Within DFT (r2SCAN), WIr (Cmmm) is found to have a mass per unit volume of 20.74 g/cm3, an average nearest-neighbor distance of 2.663 Å, a unit cell dimension a of 6.523 Å, a lattice constant b of 6.642 Å, a unit cell dimension c of 2.780 Å and an avg. NN distance at the W site (11 neighbors) of 2.745 Å.
Within DFT (PBEsol), Mg2Ag4Si2Se5S3 (P1) is found to have a mass per unit volume of 4.626 g/cm3, an average nearest-neighbor distance of 2.317 Å, a unit cell dimension a of 6.691 Å, a lattice constant b of 7.064 Å, a unit cell dimension c of 7.803 Å and a ⟨dNN⟩ for Se of 2.286 Å.
Within DFT (r2SCAN), AuIn3P2Te2 (P-4m2) is found to have a mass per unit volume of 6.059 g/cm3, an average nearest-neighbor distance of 2.637 Å, a unit cell dimension a of 4.336 Å, a unit cell dimension c of 12.52 Å and an avg. NN distance at the Au site (4 neighbors) of 2.717 Å.
Within DFT (PBEsol), Mg4TiAg (P4/mmm) is found to have a mass per unit volume of 3.606 g/cm3, an average nearest-neighbor distance of 2.879 Å, a unit cell dimension a of 3.196 Å, a unit cell dimension c of 11.40 Å and an avg. NN distance at the Ti site (12 neighbors) of 3.032 Å.